[r2SCAN+rVV10] ordered Cs₀.₅Rb₀.₅Po₂ in P4/mmm, tetragonal: Cs 5p electron count per atom (filled states) = 6.0, normalized first moment of the occupied Cs 5p projected density of states about EF = -9.40 eV, Rb 4p electron count per atom (filled states) = 6.0, normalized first moment of the occupied Rb 4p projected density of states about EF = -11.82 eV, Po 6p electron count per atom (filled states) = 4.4, normalized first moment of the occupied Po 6p projected density of states about EF = -2.30 eV
[DFT-r2SCAN] CaZnZr2N4 in Cmcm: Zn 3d electron count per atom (filled states) = 9.9, Zn 3d-band center vs. VBM (occupied states) = -6.58 eV, Zr 4d electron count per atom (filled states) = 2.1, Zr 4d-band center vs. VBM (occupied states) = -3.18 eV, N 2p electron count per atom (filled states) = 4.4, N 2p-band center vs. VBM (occupied states) = -2.51 eV
[r2SCAN+U] GdO₃V in Pc, monoclinic: O 2p electron count per atom (filled states) = 5.0, O 2p-band center vs. VBM (occupied states) = -4.75 eV
[DFT-r2SCAN] BaMg₂O₃ in Immm, orthorhombic: Ba 5p electron count per atom (filled states) = 5.9, Ba 5p-band center vs. VBM (occupied states) = -10.97 eV, O 2p electron count per atom (filled states) = 5.5, O 2p-band center vs. VBM (occupied states) = -1.61 eV
[DFT-r2SCAN] RhS₂Se₃Y₆ in C2/m, monoclinic: Y 4d electron count per atom (filled states) = 2.1, Rh 4d electron count per atom (filled states) = 8.4, normalized first moment of the occupied Rh 4d projected density of states about EF = -2.66 eV, Se 4p electron count per atom (filled states) = 4.7, normalized first moment of the occupied Se 4p projected density of states about EF = -4.78 eV, S 3p electron count per atom (filled states) = 4.6
[r2SCAN+U] CoFeO₈P₂ in P1, triclinic: Co 3d electron count per atom (filled states) = 6.8, Co 3d-band center vs. VBM (occupied states) = -4.85 eV, Fe 3d electron count per atom (filled states) = 5.6, Fe 3d-band center vs. VBM (occupied states) = -5.53 eV, P 3p electron count per atom (filled states) = 1.0, P 3p-band center vs. VBM (occupied states) = -5.15 eV
[DFT-r2SCAN] As₃CuPd₄Y₂ in P4̄m2, tetragonal: As 4s electron count per atom (filled states) = 1.6, normalized first moment of the occupied As 4s projected density of states about EF = -12.03 eV, As 4p electron count per atom (filled states) = 3.8, normalized first moment of the occupied As 4p projected density of states about EF = -4.15 eV
[DFT-r2SCAN] AmBa₂GdO₆ in Fm3̄m, cubic: Am 6d electron count per atom (filled states) = 1.5, Am 6d-band center vs. VBM (occupied states) = -3.36 eV, Am 5f electron count per atom (filled states) = 5.8, Am 5f-band center vs. VBM (occupied states) = -1.20 eV, O 2p electron count per atom (filled states) = 4.9, O 2p-band center vs. VBM (occupied states) = -2.40 eV